DFT results

RPBE//r²SCAN+rVV10 gives the etch step (*O)3Si(OCH3) + HCl(g) → (*O)2SiCl(OCH3) + *OH (HCl breaking the Si-O back bond) on α-cristobalite SiO2(101) with 4.9 single silanols per nm² (1.63 nm² cell) (remark: r2SCAN+rVV10 missed its lab check on barriers) an Ea (from the adsorbed state) of 1.69 eV, a ΔETS vs. isolated reactants of 1.58 eV and a ΔE‡_rev of 0.33 eV.